DFT results

At the r2SCAN meta-GGA level, CsPbI$_{2}$Br (space group P4/mmm) (remark: doubtful: it includes the strain energy of another functional's geometry) shows a relative energy E$_{rel}$ (reference: Pmmm structure) of -20.05 meV per atom.